MgCd2ZnO4 in Pm; MACE-MPA-0 (machine-learned potential); E_f: -1.65 eV atom⁻¹
tetragonal Na4BaS2Br2 in #123; SCAN (remark: doubtful: it includes the strain energy of another functional's geometry); E_f: -1.64 eV atom⁻¹
MnFe4Pt2Co3 in Pm; DFT (PBE); E_f: -0.10 eV atom⁻¹
B-type lanthana; MACE-MPA-0 (machine-learned potential); E_f: -3.59 eV atom⁻¹ [observed: La2O3 (A-type hexagonal, P-3m1): formation enthalpy = -1793.7 kJ/mol, or -3.7181 eV/atom]
orthorhombic Si3Ge2Sn in #44; LAK (remark: doubtful: it includes the strain energy of another functional's geometry); E_f: 0.12 eV atom⁻¹
tetragonal Ba2NbSnO6 in #87; TPSS (remark: doubtful: it includes the strain energy of another functional's geometry); E_f: -2.51 eV atom⁻¹
orthorhombic Hf3Zr2N5 in #71; PET-OMat-S (machine-learned potential); E_f: -1.82 eV atom⁻¹
Pb3Ag3AsP2 in P-6; DFT (PBEsol); E_f: 0.08 eV atom⁻¹
tetragonal Sr4Hf3O10 in #139; SevenNet-0 (machine-learned potential); E_f: -3.33 eV atom⁻¹
monoclinic TaNbP2 in #8; DFT (PBE); E_f: -1.02 eV atom⁻¹
ZrSi5N8 in Pm; PET-OMAD-S (machine-learned potential); E_f: -1.17 eV atom⁻¹
rhombohedral TaZr3N4 in #166; DFT-LDA; E_f: -2.23 eV atom⁻¹